transition-state theory on r2SCAN+rVV10 gives the reaction Ru(C6H6)(chd·H)* + H2 → RuH(C6H6)* + chd·H2 on amorphous MoO3 with 4.1 OH per nm² (a model of molybdenum's native oxide), carrying the product of O-H* + Ru(C6H6)(chd) → O-Ru(C6H6)(chd·H)* (1.46 nm² surface unit cell, gas-phase pressure of 10 Pa) (remark: not checked against measurements; a lower path may exist; one patch of a glass that a learned potential made; the precursor's own reaction is doubtful; with estimated vibrations) a log10 of the prefactor of the reaction from the adsorbed state in s⁻¹ (250 °C) of 11.4 and a log10 of the rate constant of the reaction from the adsorbed state in s⁻¹ (250 °C) of -3.7. transition-state theory on r2SCAN+rVV10 gives the reaction [C6H12BO2]* + MoCl5 → Cl* + [C6H12BO2]MoCl4* at a full inhibitor layer of pinacolborane (bound by HBpin → BC6H12O2* + ½ H2; 2.7 per nm²) on clean W(110) surface (1.48 nm² surface unit cell, gas-phase pressure of 10 Pa) (remark: not checked against measurements; each molecule is taken to wait as the bound ion; from a constrained structure, not a true saddle; the adsorbed precursor is ionized, so this holds only at about one per cell; the top may be a constrained point on the way into the layer; the top may be too high; with estimated vibrations) a log10 of the prefactor of the reaction from the adsorbed state in s⁻¹ (400 °C) of 11.8 and a log10 of the rate constant of the reaction from the adsorbed state in s⁻¹ (400 °C) of -4.1. transition-state theory on r2SCAN+rVV10 predicts that the reaction O-H* + Ru(EtCp)2 → O-Ru(EtCp)* + EtCpH (Ru(EtCp)2 = bis(ethylcyclopentadienyl)ruthenium) at a full inhibitor layer of octylphosphonic acid (bound by OctPO3H2 + OH* → PC8H18O3* + H2O; 4.1 per nm²), less one molecule per cell, on amorphous SiO2 with 4.1 OH/nm² (1.45 nm² surface unit cell, gas-phase pressure of 10 Pa) (remark: not checked against measurements; from a constrained structure, not a true saddle; one patch of a glass that a learned potential made; the reference layer relaxed to a lower form; the slab has a lower form; with estimated vibrations) has a log10 of the prefactor of the reaction from the adsorbed state in s⁻¹ (250 °C) of 11.1 and a log10 of the rate constant of the reaction from the adsorbed state in s⁻¹ (250 °C) of -21.0. transition-state theory on r2SCAN+rVV10 predicts that the reaction HfCp(OMe)3 → Hf(C5H5)(OMe)2* + OMe* (HfCp(OMe)3 = (cyclopentadienyl)trimethoxohafnium) at a full inhibitor layer of aniline (bound by aniline → C6H6N* + ½ H2; 5.4 per nm²) on clean Cu(111) surface (1.48 nm² surface unit cell, gas-phase pressure of 10 Pa) (remark: not checked against measurements; a structure isn't fully relaxed; a surface atom is drawn up, over an unknown barrier; from a constrained structure, not a true saddle; with estimated vibrations) has a log10 of the prefactor of the reaction from the adsorbed state in s⁻¹ (250 °C) of 10.5 and a log10 of the rate constant of the reaction from the adsorbed state in s⁻¹ (250 °C) of -21.0. transition-state theory on r2SCAN+rVV10 predicts that the reaction Ru(acac)3 → C15H20O6Ru* + H* (by C-H scission; Ru(acac)3 = tris(acetylacetonato)ruthenium) on disordered RuO2 layer on Ru(0001), with 3.8 OH per nm² (a model of ruthenium's native oxide) (1.57 nm² cell, gas at 10 Pa) (remark: this method missed its lab check on sticking probabilities; one patch of a glass that a learned potential made; with estimated vibrations) has a log10 of the prefactor of the reaction from the adsorbed state in s⁻¹ (250 °C) of 13.0 and a log10 of the rate constant of the reaction from the adsorbed state in s⁻¹ (250 °C) of 0.9. transition-state theory on r2SCAN+rVV10 predicts that the reaction HfCp2Me2 → Hf(C5H5)Me2* + C5H5* (HfCp2Me2 = bis(cyclopentadienyl)dimethylhafnium) at a full inhibitor layer of 3-hexyne (bound by hexyne → C6H9* + ½ H2; 3.2 per nm²) on clean Ru(0001) surface (1.57 nm² surface unit cell, gas-phase pressure of 10 Pa) (remark: not checked against measurements; from a constrained structure, not a true saddle; with estimated vibrations) has a log10 of the prefactor of the reaction from the adsorbed state in s⁻¹ (250 °C) of 10.6 and a log10 of the rate constant of the reaction from the adsorbed state in s⁻¹ (250 °C) of -26.8. transition-state theory on r2SCAN+rVV10 gives the reaction [C5H7O2]* + Hf(MeCp)2Me2 → Me* + [C5H7O2]Hf(MeCp)2Me* (Hf(MeCp)2Me2 = dimethylbis(methylcyclopentadienyl)hafnium) at a full inhibitor layer of acetylacetone (enol) (bound by Hacac + OH* → C5H7O2* + H2O; 3.3 per nm²), less one molecule per cell, on amorphous HfO2 with 6.7 OH/nm² (1.19 nm² surface unit cell, gas-phase pressure of 10 Pa) (remark: not checked against measurements; an unconfirmed saddle; one patch of a glass that a learned potential made; with estimated vibrations) a log10 of the prefactor of the reaction from the adsorbed state in s⁻¹ (250 °C) of 11.3 and a log10 of the rate constant of the reaction from the adsorbed state in s⁻¹ (250 °C) of -8.8. transition-state theory on r2SCAN+rVV10 predicts that the reaction [C6H5O]* + Ru(EtCp)2 → EtCp* + [C6H5O]Ru(EtCp) (Ru(EtCp)2 = bis(ethylcyclopentadienyl)ruthenium) at a full inhibitor layer of phenol (bound by phenol → C6H5O* + H*; 1.7 per nm²) on non-crystalline Si3N4 with 4.3 surface NH2 and 4.3 surface NH per square nanometer (1.16 nm² surface unit cell, gas-phase pressure of 10 Pa) (remark: not checked against measurements; from a constrained structure, not a true saddle; its edge-sharing tetrahedra may be unusually reactive; one patch of a glass that a learned potential made; the slab has a lower form; with estimated vibrations) has a log10 of the prefactor of the reaction from the adsorbed state in s⁻¹ (250 °C) of 12.9 and a log10 of the rate constant of the reaction from the adsorbed state in s⁻¹ (250 °C) of -40.9.